According to optB88-vdW, the (110) facet of V2In intermetallic (I4/mmm) (6.7 Å thick layer) has an electronic density of states near the Fermi level (within about 0.2 eV) of 1.293 states/eV per atom.
According to r2SCAN, Ta substituting for V in CaPd3V4O12 (Im-3) (1 in 8) has a substitutional energy of -1.89 eV.
At the OFR2 level, the (001) surface of Mg5Pt6Al (Immm) (12.4 Å film) shows a calculated band-gap energy of 0.00 eV.
At the HSE06 level, the (100) surface of In4AlSb5 (I-4m2) (4.6 Å film) shows a surface energy per unit area of 0.37 J/m2.